cubic Sc3AsS3 (space group I4132, cubic) by r2SCAN+rVV10 => formation energy -2.03 eV per atom